Formula; Space group; lab value; Functional; Result
BiBr₃O₃Ra₃; Pnma; -; r2SCAN+rVV10; total magnetic moment per atom 0.00 μB/atom
baddeleyite-type NbON; P21/c; -; DD-r2SCANH with spin-orbit coupling; difference between the lowest direct and fundamental band gaps (E_dir − Eg) in DD-r2SCANH 0.12 eV
Ra2BaTeO6; C2/m; -; hybrid DFT (HSE06); computed electronic band gap 4.91 eV
FeSeI; Cc; -; DFT (r2SCAN); ΔHf -0.29 eV per atom
O₅Ti₂V; Cmcm; -; hybrid DFT (HSE06); HSE06 band gap 0.00 eV
Ba₂O₄Si; Cmc2₁; Ba2O4Si (orthorhombic, Pnma): formation enthalpy = -2272.3 kJ/mol (298 K); DFT (PBE); ΔHf -2.91 eV per atom
Fr2MnFeCl6; P-3m1; -; r2SCAN+U+rVV10; average volume per atom 28.2 Å³ per atom
I₂InK; P4/mmm; -; r2SCAN with spin-orbit coupling; "r2SCAN spin splitting at the valence band maximum 0.000 meV; αR (VBM, r2SCAN) 0.00 eV Å; CBM spin splitting (r2SCAN) 0.000 meV; r2SCAN Rashba coefficient αR at the CBM 0.00 eV Å; valley splitting energy at the top of the valence band with the r2SCAN meta-GGA 0.000 meV"
SrLuAgTe3; Cmcm; -; DFT (PBEsol); average volume per atom 28.9 Å³ per atom
BaFeCrF7; C2; -; DFT (r2SCAN); "ρ 4.76 g/cm³; cohesive energy per atom 4.89 eV per atom"
CLi₂Nd₂S₂; R-3m; -; DFT (PBE); average volume per atom 19.0 Å³ per atom
CsRbNaP; F-43m; -; r2SCAN+rVV10; computed electronic band gap 1.54 eV